{"formula": "Sc2Te3 (scandium sesquitelluride)", "sg": "C2/c", "case": "(010) slab, 12.2 Å film", "xc": "DFT-HSE06", "mean distance to the nearest neighbour [Å]": 2.817, "distance between the film's outermost nuclei [Å]": 10.57, "shortest distance between two atoms [Å]": 2.723}
{"formula": "RbKMgH4", "sg": "I4mm", "xc": "r²SCAN-L", "remark": "doubtful: it includes the strain energy of another functional's geometry", "energy of formation [eV/atom]": -0.34}